DFT results

crystal & symmetry & method & remark & B/G & longitudinal sound velocity [km s⁻¹] & v$_{t}$ [km s⁻¹] & mean sound speed [km s⁻¹] & characteristic Debye temperature Θ [K] & minimum lattice thermal conductivity κ$_{min}$ [W/(m·K)] \\
\hline
InSn$_{4}$Bi intermetallic & C2/m, no. 12 & r²SCAN & metallic, and in good metals electrons carry most of the heat & 4.97 & 2.34 & 0.93 & 1.06 & 103 & 0.25 \\
Ni$_{2}$RhIr intermetallic & Cm, no. 8 & r²SCAN & metallic, and in good metals electrons carry most of the heat & 2.05 & 5.30 & 2.88 & 3.21 & 413 & 1.1 \\
Y$_{5}$SiBi$_{4}$ & I4/m, no. 87 & r2SCAN+rVV10 & metallic, and in good metals electrons carry most of the heat & 1.97 & 3.78 & 2.08 & 2.32 & 223 & 0.46 \\
Cs2AgCl7 & I4/mmm & r2SCAN+rVV10 & - & 2.32 & 2.92 & 1.53 & 1.71 & 164 & 0.35 \\
LaSnGe$_{2}$ (lanthanum tin germanide) & P4/mmm, no. 123 & r²SCAN & metallic, and in good metals electrons carry most of the heat & 1.90 & 4.03 & 2.24 & 2.50 & 259 & 0.57 \\
Sr$_{3}$MgGe$_{2}$O$_{8}$ & C2/c, no. 15 & r²SCAN & - & 1.78 & 5.89 & 3.34 & 3.71 & 463 & 1.2 \\
MgZr$_{9}$In$_{2}$ intermetallic & P4/mmm, no. 123 & r²SCAN & metallic, and in good metals electrons carry most of the heat & 1.84 & 4.91 & 2.76 & 3.07 & 324 & 0.73 \\
potassium thioantimonate & Cmc2$_{1}$, no. 36 & r2SCAN+rVV10 & - & 3.61 & 3.13 & 1.41 & 1.59 & 155 & 0.36 \\